Relaxed structures from a DFT study of Ga on As's site near the interface of pseudomorphic In0.5Ga0.5As on InP(001)

They can include metastable forms and reference structures, such as a clean host or a free molecule. Learned potentials proposed many of the starting structures, and made any amorphous part.

A periodic cell (As111Ga49In144P80, charge -1, net moment 1 μB), relaxed in HSE06:
384
Lattice="11.8138 11.8138 0 -11.8138 11.8138 0 0 0 35.5036" pbc="T T T"
As -1.536 1.568 0.746
As 1.535 4.339 0.746
As -7.444 7.475 0.746
As -1.535 7.475 0.746
As 4.372 7.476 0.746
As -4.372 10.246 0.746
As 1.537 10.246 0.746
As 7.441 10.246 0.746
As -7.443 13.383 0.746
As -1.534 13.384 0.746
As 4.372 13.382 0.746
As -4.372 16.155 0.745
As 1.535 16.153 0.746
As 7.441 16.151 0.746
As -1.536 19.29 0.745
As 1.533 22.06 0.745
In -0.002 0 2.181
Ga -2.954 2.953 2.231
Ga 2.953 2.954 2.231
In -5.908 5.906 2.179
In 0 5.907 2.181
In 5.907 5.909 2.181
Ga -8.863 8.861 2.228
Ga -2.953 8.861 2.229
Ga 2.954 8.861 2.231
Ga 8.86 8.861 2.231
In -5.908 11.815 2.179
In 0.002 11.815 2.178
In 5.907 11.814 2.181
Ga -2.953 14.77 2.228
Ga 2.953 14.767 2.229
In -0.001 17.722 2.179
As -1.598 4.453 3.672
As 4.31 4.455 3.672
As -4.311 7.36 3.669
As 1.597 7.362 3.672
As -7.507 10.361 3.669
As -1.596 10.361 3.668
As 4.31 10.361 3.674
As 10.215 10.361 3.674
As -10.218 13.268 3.672
As -4.31 13.271 3.668
As 1.598 13.268 3.671
As 7.504 13.267 3.674
As -1.598 16.269 3.671
As 4.309 16.267 3.671
As -4.31 19.176 3.674
As 1.595 19.176 3.671
In -0.001 2.953 5.121
In -5.91 8.859 5.114
In 0 8.863 5.119
In 5.907 8.862 5.123
In -5.906 14.769 5.119
In 0 14.769 5.117
In 5.906 14.768 5.121
In -0.001 20.674 5.122
Ga -2.955 5.908 5.16
Ga 2.954 5.908 5.162
Ga -8.861 11.813 5.161
Ga -2.952 11.817 5.154
Ga 2.953 11.815 5.162
Ga 8.859 11.814 5.164
Ga -2.953 17.722 5.163
Ga 2.952 17.721 5.158
As -4.324 4.424 6.608
As 1.584 4.423 6.605
As -1.587 7.394 6.604
As 4.322 7.392 6.609
As -10.23 10.33 6.608
As -4.324 10.333 6.593
As 1.583 10.331 6.608
As 7.491 10.33 6.611
As -7.49 13.297 6.605
As -1.584 13.299 6.603
As 4.322 13.299 6.609
As 10.229 13.299 6.61
As -4.323 16.238 6.609
As 1.583 16.239 6.604
As -1.585 19.205 6.61
As 4.321 19.204 6.604
In -0.001 -0.001 8.082
Ga -2.956 2.955 8.081
Ga 2.955 2.953 8.075
In -0.002 5.909 8.073
In 5.908 5.909 8.082
Ga -8.86 8.858 8.077
Ga -2.96 8.869 8.067
Ga 2.952 8.862 8.081
Ga 8.86 8.86 8.084
In -5.903 11.812 8.072
In -0.001 11.818 8.078
In 5.906 11.815 8.083
Ga -2.951 14.767 8.077
Ga 2.951 14.771 8.078
In 0.001 17.72 8.08
In 5.903 17.722 8.079
As -1.592 4.435 9.541
As 4.314 4.428 9.541
As -4.321 7.397 9.534
As 1.587 7.385 9.541
As -7.491 10.333 9.537
As -1.602 10.342 9.535
As 4.314 10.338 9.547
As 10.222 10.337 9.548
As -10.218 13.292 9.541
As -4.313 13.288 9.54
As 1.589 13.297 9.543
As 7.497 13.293 9.547
As -1.59 16.242 9.544
As 4.312 16.245 9.545
As -4.316 19.199 9.549
As 1.592 19.198 9.546
In 0.001 2.956 11.01
Ga -2.958 5.924 10.999
Ga 2.952 5.906 11.011
In -5.91 8.86 11.023
In -0.014 8.863 11.002
In 5.907 8.864 11.024
Ga -8.85 11.811 11.005
Ga -2.954 11.817 11.019
Ga 2.95 11.82 11.014
Ga 8.858 11.814 11.022
In -5.906 14.762 11.009
In 0 14.769 11.023
In 5.901 14.766 11.019
Ga -2.951 17.719 11.017
Ga 2.951 17.72 11.02
In -0.001 20.672 11.02
As 1.583 4.439 12.48
As -4.328 4.463 12.458
As -1.588 7.379 12.477
As 4.315 7.372 12.475
As -10.214 10.344 12.468
As -4.324 10.347 12.487
As 7.491 10.346 12.488
As 1.563 10.35 12.46
As -7.489 13.28 12.478
As -1.584 13.285 12.492
As 4.324 13.278 12.486
As 10.234 13.29 12.473
As -4.323 16.244 12.473
As 1.584 16.253 12.491
As -1.586 19.188 12.483
As 4.32 19.187 12.492
Ga -2.961 2.981 13.899
Ga -2.953 8.861 13.935
Ga 2.931 8.867 13.906
Ga -8.859 14.765 13.931
Ga -2.953 14.777 13.94
Ga 2.956 14.764 13.937
Ga -2.954 20.671 13.946
Ga 2.946 20.673 13.941
In -0.004 5.91 13.973
In -11.799 11.812 13.953
In -5.909 11.817 13.98
In 0.007 11.816 13.982
In 5.906 11.808 13.995
In -5.905 17.717 13.964
In -0.003 17.725 13.982
In 5.904 17.714 13.984
As -1.596 4.407 15.411
As 4.306 4.407 15.413
As -4.31 7.405 15.423
As 1.596 7.405 15.411
As -7.508 10.315 15.424
As -1.595 10.313 15.424
As 4.287 10.281 15.388
As 10.231 10.338 15.386
As -10.217 13.317 15.413
As -4.312 13.319 15.425
As 1.607 13.312 15.434
As 7.528 13.346 15.372
As -1.602 16.233 15.435
As 4.313 16.209 15.435
As -4.34 19.22 15.406
As 1.584 19.227 15.437
Ga 8.841 11.829 16.848
In 0.009 2.965 16.917
Ga -2.952 5.898 16.864
Ga 2.944 5.899 16.867
In -5.91 8.858 16.916
In 0.008 8.857 16.915
In 5.901 8.893 16.949
Ga -8.871 11.816 16.866
Ga -2.952 11.816 16.866
Ga 2.983 11.794 16.856
In 5.924 14.733 16.911
In -5.91 14.779 16.918
In 0.002 14.773 16.914
Ga 2.947 17.717 16.865
Ga -2.968 17.759 16.863
In -0.041 20.687 16.916
Ga 7.445 10.457 18.227
As -4.369 4.51 18.347
As 1.534 4.522 18.349
As -1.533 7.288 18.347
As 4.355 7.273 18.323
As -10.292 10.431 18.347
As -4.373 10.429 18.349
As 1.546 10.424 18.348
As -7.446 13.203 18.347
As 10.299 13.218 18.322
As -4.375 16.349 18.348
As 4.444 13.122 18.369
As -1.533 13.201 18.351
As 1.536 16.334 18.36
As 4.369 19.104 18.351
As -1.608 19.175 18.384
In 2.949 2.956 19.909
In 5.894 5.923 19.947
In 2.966 8.841 19.897
In -2.952 8.857 19.903
In -5.911 11.817 19.95
In 0.008 11.808 19.946
In 11.795 11.826 19.947
In 2.988 14.733 19.883
In 8.874 14.749 19.897
In -2.958 14.776 19.9
In 5.911 17.712 19.946
In -0.031 17.752 19.932
In 2.944 20.679 19.9
In 0 5.902 19.956
In 8.741 8.978 19.983
In 5.993 11.709 20.047
P 1.47 1.497 21.408
P -1.474 4.407 21.409
P -4.436 7.402 21.404
P 1.468 7.402 21.408
P 7.363 7.381 21.445
P -7.38 10.316 21.403
P -1.469 10.315 21.403
P 4.407 10.29 21.45
P -4.437 13.314 21.403
P 1.479 13.308 21.399
P 7.396 13.329 21.443
P -7.378 16.223 21.407
P -1.472 16.229 21.401
P 4.439 16.214 21.4
P 1.466 19.219 21.402
P -1.447 22.143 21.446
In 2.951 17.716 22.847
In 0.001 2.954 22.899
In -2.953 5.905 22.861
In 2.951 5.904 22.862
In 5.893 8.838 22.924
In -5.908 8.859 22.893
In 0 8.858 22.898
In -8.862 11.815 22.861
In -2.953 11.815 22.856
In 2.941 11.811 22.876
In 8.88 11.827 22.883
In -5.908 14.769 22.898
In 0.005 14.77 22.884
In 5.911 14.777 22.911
In -2.955 17.71 22.874
In 0.014 20.677 22.912
P -1.478 13.286 24.349
P 4.423 19.187 24.349
P -1.47 1.481 24.379
P -4.423 4.448 24.369
P 1.481 4.436 24.36
P -1.484 7.377 24.357
P 4.411 7.362 24.38
P -10.318 10.346 24.37
P -4.425 10.344 24.352
P 1.47 10.341 24.369
P 7.389 10.343 24.356
P -7.387 13.282 24.357
P 4.424 13.285 24.358
P -4.426 16.239 24.368
P 1.483 16.25 24.351
P -1.478 19.188 24.359
In -2.952 2.96 25.835
In 2.954 2.952 25.827
In -5.909 5.914 25.831
In -0.001 5.907 25.828
In -8.851 8.858 25.831
In -2.955 8.861 25.825
In 2.946 8.858 25.835
In 8.86 8.86 25.823
In -11.806 11.814 25.835
In -5.906 11.813 25.826
In -0.008 11.816 25.831
In 5.908 11.812 25.824
In -2.951 14.759 25.829
In 2.953 14.768 25.825
In -5.907 17.712 25.835
In 0.002 17.719 25.826
P -1.474 4.436 27.31
P -4.432 7.389 27.307
P 1.47 7.382 27.31
P 7.384 7.382 27.302
P -7.376 10.337 27.307
P -1.481 10.338 27.307
P 4.43 10.338 27.303
P -10.333 13.292 27.31
P -4.43 13.285 27.306
P 1.474 13.292 27.302
P 7.381 13.291 27.303
P -7.384 16.238 27.31
P -1.473 16.241 27.302
P 4.43 16.246 27.303
P 1.478 19.195 27.303
P -1.474 22.149 27.303
In 0.001 2.955 28.775
In -2.954 5.911 28.777
In 2.952 5.905 28.776
In -5.904 8.863 28.78
In -0.004 8.861 28.776
In 5.907 8.86 28.77
In -8.856 11.813 28.777
In -2.956 11.812 28.78
In 2.952 11.815 28.772
In 8.861 11.814 28.771
In -5.906 14.763 28.776
In 0 14.767 28.774
In 5.906 14.768 28.771
In -2.952 17.719 28.772
In 2.954 17.72 28.775
In 0.001 20.673 28.771
P -1.482 1.484 30.247
P 4.425 7.391 30.247
P 1.481 10.331 30.248
P 7.389 10.33 30.246
P 4.424 13.298 30.247
P -4.424 16.236 30.248
P 1.482 16.237 30.25
P 7.388 16.237 30.248
P -1.481 19.204 30.247
P 1.482 22.143 30.248
P 1.482 4.423 30.252
P -7.389 7.391 30.25
P -1.484 7.392 30.253
P -4.425 10.33 30.257
P -7.387 13.296 30.253
P -1.482 13.298 30.25
In 0 0 31.699
In -2.954 2.953 31.737
In 2.954 2.953 31.74
In -5.907 5.907 31.702
In 0 5.907 31.703
In 5.907 5.907 31.699
In -8.861 8.86 31.739
In -2.953 8.86 31.744
In 2.953 8.861 31.737
In 8.86 8.861 31.735
In -5.907 11.814 31.707
In 0 11.814 31.702
In 5.907 11.814 31.698
In -2.953 14.768 31.739
In 2.954 14.767 31.738
In 0 17.721 31.701
P -1.472 4.451 33.196
P 4.436 4.453 33.195
P -4.437 7.361 33.198
P 1.471 7.363 33.196
P -7.379 10.358 33.198
P -1.47 10.36 33.198
P 4.436 10.359 33.194
P 10.342 10.359 33.193
P -10.344 13.269 33.195
P -4.435 13.271 33.198
P 1.471 13.27 33.196
P 7.377 13.269 33.194
P -1.471 16.266 33.196
P 4.436 16.265 33.196
P -4.436 19.177 33.193
P 1.47 19.176 33.196
In -0.001 2.953 34.647
In -5.908 8.86 34.648
In 0.001 8.861 34.647
In 5.907 8.861 34.645
In -5.907 14.769 34.647
In 0 14.768 34.646
In 5.907 14.766 34.645
In -0.002 20.675 34.645
In -2.954 5.906 34.694
In 2.954 5.908 34.693
In -8.862 11.814 34.694
In -2.953 11.815 34.695
In 2.954 11.814 34.692
In 8.86 11.814 34.692
In -2.954 17.722 34.692
In 2.953 17.721 34.693

A periodic cell (As111Ga49In144P80, charge -2), relaxed in HSE06:
384
Lattice="11.8138 11.8138 0 -11.8138 11.8138 0 0 0 35.5036" pbc="T T T"
As -1.537 1.567 0.746
As 1.534 4.339 0.745
As -7.444 7.475 0.746
As -1.534 7.474 0.745
As 4.373 7.477 0.746
As -4.372 10.246 0.746
As 1.538 10.246 0.746
As 7.441 10.246 0.746
As -7.444 13.384 0.746
As -1.534 13.384 0.746
As 4.373 13.381 0.746
As -4.372 16.156 0.746
As 1.535 16.153 0.746
As 7.442 16.15 0.746
As -1.537 19.291 0.746
As 1.532 22.06 0.746
Ga -2.954 2.952 2.231
Ga 2.952 2.954 2.231
In 0 5.907 2.182
In 5.907 5.909 2.182
Ga -2.953 8.86 2.228
Ga 2.955 8.861 2.231
Ga 8.859 8.861 2.232
In -5.908 11.815 2.18
In 0.002 11.815 2.179
In 5.907 11.814 2.183
In 11.811 11.814 2.182
Ga -2.953 14.77 2.228
Ga 2.954 14.767 2.229
In -0.001 17.722 2.18
In 5.906 17.719 2.179
Ga 2.951 20.674 2.229
As -1.598 4.452 3.672
As 4.309 4.455 3.671
As -4.31 7.359 3.668
As 1.598 7.362 3.671
As -7.507 10.361 3.669
As -1.595 10.36 3.667
As 4.31 10.36 3.674
As 10.215 10.36 3.674
As -10.218 13.268 3.671
As -4.311 13.271 3.668
As 1.598 13.268 3.671
As 7.504 13.267 3.674
As -1.598 16.269 3.672
As 4.31 16.266 3.671
As -4.31 19.176 3.674
As 1.595 19.176 3.671
In -0.002 2.952 5.124
In -5.91 8.858 5.114
In 0.001 8.862 5.12
In 5.907 8.861 5.127
In -5.907 14.769 5.121
In 0 14.768 5.119
In 5.906 14.767 5.124
In -0.001 20.674 5.124
Ga -2.955 5.906 5.161
Ga 2.954 5.908 5.163
Ga -8.862 11.814 5.162
Ga -2.952 11.816 5.153
Ga 2.954 11.814 5.164
Ga 8.859 11.813 5.167
Ga -2.954 17.722 5.165
Ga 2.953 17.72 5.159
As -4.323 4.423 6.609
As 1.584 4.424 6.605
As -1.584 7.391 6.603
As 4.322 7.39 6.611
As -10.231 10.331 6.609
As -4.323 10.332 6.591
As 1.584 10.33 6.609
As 7.491 10.33 6.614
As -7.492 13.298 6.604
As -1.584 13.297 6.602
As 4.323 13.296 6.611
As 10.229 13.297 6.612
As -4.324 16.238 6.609
As 1.584 16.238 6.605
As -1.585 19.205 6.611
As 4.323 19.203 6.604
Ga -2.955 2.953 8.086
Ga 2.953 2.954 8.079
In 0 5.907 8.079
In 5.907 5.909 8.088
Ga -8.859 8.858 8.078
Ga -2.958 8.866 8.066
Ga 2.954 8.861 8.085
Ga 8.86 8.86 8.089
In -5.903 11.811 8.07
In -0.001 11.816 8.081
In 5.906 11.814 8.09
In 11.812 11.812 8.088
Ga -2.952 14.765 8.077
Ga 2.952 14.769 8.079
In 0.001 17.72 8.082
In 5.905 17.72 8.081
As -1.59 4.433 9.543
As 4.313 4.428 9.545
As -4.318 7.396 9.532
As 1.589 7.383 9.544
As -7.49 10.334 9.534
As -1.6 10.336 9.534
As -10.22 13.294 9.544
As -4.316 13.287 9.537
As 1.59 13.294 9.542
As -1.591 16.239 9.541
As 4.315 16.241 9.545
As 1.593 19.199 9.543
As 4.316 10.334 9.551
As 10.221 10.336 9.553
As 7.499 13.291 9.552
As -4.317 19.199 9.552
In -0.001 2.953 11.022
Ga -2.957 5.921 11.004
Ga 2.954 5.908 11.023
In -5.908 8.86 11.021
In -0.011 8.862 11.009
In 5.909 8.864 11.038
Ga -8.85 11.811 11.007
Ga -2.956 11.812 11.014
Ga 2.952 11.819 11.02
Ga 8.856 11.811 11.035
In -5.906 14.761 11.014
In 0 14.767 11.023
In 5.902 14.763 11.027
Ga -2.95 17.715 11.019
Ga 2.953 17.719 11.018
In 0.001 20.67 11.025
As 1.583 4.439 12.485
As -4.325 4.461 12.46
As -1.586 7.376 12.48
As 4.317 7.373 12.487
As -10.212 10.346 12.466
As -4.324 10.346 12.485
As 1.567 10.348 12.463
As 7.492 10.344 12.501
As -7.49 13.28 12.48
As -1.587 13.277 12.48
As 4.327 13.272 12.491
As 10.232 13.287 12.484
As -4.325 16.243 12.472
As 1.585 16.253 12.484
As -1.584 19.183 12.48
As 4.324 19.186 12.484
Ga -2.972 2.972 13.917
Ga -2.953 8.859 13.939
Ga 2.943 8.879 13.927
Ga -8.859 14.765 13.941
Ga -2.952 14.768 13.931
Ga 2.956 14.764 13.936
Ga 2.949 20.67 13.935
In -0.003 5.908 13.987
In -11.803 11.802 13.965
In -5.91 11.815 13.983
In 0.002 11.815 13.978
In 5.904 11.805 14.018
In -5.895 17.722 13.979
In 0 17.721 13.983
In 5.904 17.713 13.982
Ga -2.948 20.661 13.957
As -1.597 4.402 15.417
As 4.308 4.41 15.417
As -4.31 7.403 15.424
As 1.599 7.407 15.417
As -7.509 10.313 15.423
As -1.594 10.311 15.424
As 4.298 10.278 15.42
As 10.232 10.329 15.393
As -10.222 13.317 15.418
As -4.312 13.318 15.423
As 1.597 13.312 15.42
As 7.528 13.337 15.393
As -1.6 16.216 15.419
As 4.316 16.209 15.428
As -4.333 19.219 15.42
As 1.592 19.228 15.426
In 0.001 2.955 16.937
Ga -2.957 5.89 16.87
Ga 2.953 5.908 16.881
In -5.911 8.857 16.918
In 0.011 8.858 16.923
Ga -8.878 11.811 16.87
Ga -2.95 11.818 16.866
Ga 2.978 11.815 16.859
Ga 8.812 11.779 16.882
In 5.903 14.721 16.922
In -5.909 14.78 16.922
In 0.006 14.774 16.912
Ga -2.948 17.744 16.855
Ga 2.951 17.716 16.857
In -0.042 20.666 16.918
In 5.961 8.93 17.001
As -4.374 4.501 18.349
As -1.535 7.287 18.347
As 4.368 7.287 18.324
As -10.301 10.427 18.348
As -4.372 10.429 18.349
As 1.548 10.427 18.349
Ga 7.46 10.472 18.339
As -7.448 13.201 18.346
As 10.286 13.207 18.329
As -4.372 16.349 18.347
As 1.538 16.339 18.349
As 1.535 4.523 18.35
As -1.531 13.202 18.351
As 4.367 13.182 18.379
As -1.545 19.095 18.37
As 4.368 19.102 18.35
In 2.948 2.956 19.911
In -2.952 8.856 19.904
In 2.983 8.858 19.906
In 8.788 8.934 19.857
In 5.974 11.741 19.935
In -5.912 11.817 19.95
In 0.012 11.812 19.948
In 8.859 14.733 19.912
In -2.955 14.781 19.899
In 2.957 14.761 19.888
In -0.005 17.724 19.938
In 5.907 17.705 19.946
In 2.937 20.675 19.898
In 0.001 5.902 19.958
In 5.905 5.937 19.952
In 11.779 11.814 19.958
P 1.468 1.493 21.406
P -1.477 4.407 21.406
P -4.439 7.401 21.404
P 1.471 7.408 21.404
P -7.382 10.315 21.403
P -1.47 10.317 21.404
P 4.413 10.331 21.432
P -4.436 13.314 21.403
P 1.47 13.315 21.41
P 7.358 13.335 21.439
P -7.375 16.225 21.404
P -1.47 16.224 21.41
P 4.432 16.22 21.41
P -4.419 19.206 21.422
P 1.467 19.217 21.41
P -1.455 22.11 21.431
In 8.865 11.818 22.835
In -0.003 2.952 22.894
In -2.953 5.904 22.86
In 2.954 5.909 22.856
In -5.91 8.858 22.892
In 0.004 8.86 22.896
In 5.903 8.855 22.873
In -8.864 11.816 22.859
In -2.953 11.815 22.855
In 2.942 11.808 22.87
In -5.908 14.772 22.895
In -0.003 14.767 22.893
In 5.916 14.784 22.913
In -2.964 17.717 22.864
In 2.953 17.722 22.853
In 0.011 20.688 22.909
P 7.388 10.344 24.343
P 1.482 4.438 24.355
P -4.424 4.459 24.378
P -1.484 7.379 24.357
P 4.424 7.376 24.358
P -10.313 10.346 24.376
P -4.427 10.344 24.353
P 1.466 10.345 24.373
P -7.387 13.283 24.356
P -1.485 13.282 24.359
P 4.419 13.29 24.359
P 10.332 13.284 24.359
P -4.425 16.239 24.37
P 1.481 16.252 24.356
P -1.477 19.187 24.357
P 4.424 19.191 24.359
In 0.001 0.004 25.822
In -2.95 2.956 25.821
In 2.953 2.954 25.821
In -5.907 5.92 25.837
In 0 5.907 25.822
In 5.904 5.906 25.821
In -8.85 8.862 25.835
In -2.955 8.862 25.824
In 2.952 8.858 25.82
In 8.857 8.864 25.808
In -5.907 11.814 25.825
In -0.01 11.813 25.834
In 5.909 11.812 25.809
In -2.956 14.761 25.832
In 2.952 14.768 25.824
In -0.001 17.722 25.823
P 1.477 1.479 27.305
P -1.474 4.433 27.305
P 4.43 4.429 27.305
P -4.431 7.394 27.314
P 1.473 7.383 27.305
P 7.383 7.385 27.297
P -7.374 10.339 27.313
P -1.484 10.337 27.312
P 4.431 10.339 27.297
P 10.337 10.337 27.297
P -4.433 13.285 27.311
P 1.471 13.293 27.306
P 7.381 13.291 27.297
P -1.475 16.242 27.305
P 4.429 16.248 27.306
P 1.477 19.196 27.305
In 0.001 2.956 28.77
In -2.952 5.909 28.773
In 2.952 5.906 28.77
In -5.903 8.866 28.784
In -0.001 8.859 28.772
In 5.906 8.861 28.762
In -8.86 11.816 28.773
In -2.958 11.812 28.782
In 2.954 11.813 28.766
In 8.86 11.815 28.763
In -5.909 14.767 28.772
In -0.001 14.768 28.774
In 5.907 14.767 28.765
In -2.955 17.723 28.766
In 2.952 17.722 28.775
In -0.002 20.676 28.765
P -1.483 1.484 30.245
P 4.425 7.392 30.245
P 1.482 10.331 30.247
P 7.388 10.331 30.243
P 4.425 13.298 30.246
P -4.425 16.238 30.247
P 7.388 16.237 30.247
P -1.483 19.205 30.245
P 1.481 22.144 30.247
P 1.482 4.424 30.251
P -7.389 7.392 30.253
P -1.482 7.392 30.253
P -4.425 10.332 30.264
P -7.389 13.299 30.253
P -1.483 13.298 30.253
P 1.481 16.238 30.252
In -0.001 0.001 31.697
In -2.954 2.953 31.733
In 2.953 2.955 31.738
In -5.907 5.906 31.7
In 0 5.907 31.701
In 5.906 5.908 31.697
In -8.862 8.862 31.737
In -2.951 8.859 31.743
In 2.954 8.861 31.733
In 8.859 8.862 31.731
In -5.909 11.817 31.707
In 0.001 11.814 31.7
In 5.907 11.814 31.694
In -2.955 14.769 31.737
In 2.954 14.767 31.735
In -0.002 17.723 31.698
P -1.472 4.451 33.195
P 4.436 4.454 33.195
P -4.437 7.361 33.198
P 1.472 7.364 33.195
P -7.38 10.359 33.199
P -1.469 10.36 33.199
P 4.437 10.359 33.193
P 10.341 10.359 33.193
P -10.345 13.269 33.195
P -4.436 13.273 33.199
P 1.471 13.27 33.196
P 7.377 13.269 33.193
P -1.472 16.267 33.196
P 4.436 16.265 33.196
P -4.437 19.178 33.193
P 1.469 19.177 33.196
In -0.001 2.953 34.646
In -5.908 8.86 34.647
In 0.002 8.86 34.647
In 5.907 8.861 34.644
In -5.908 14.77 34.647
In 0 14.769 34.644
In 5.907 14.766 34.644
In -0.003 20.675 34.644
In -2.953 5.905 34.693
In 2.954 5.908 34.693
In -8.863 11.815 34.694
In -2.953 11.815 34.694
In 2.955 11.814 34.691
In 8.859 11.814 34.69
In -2.955 17.723 34.691
In 2.952 17.721 34.691
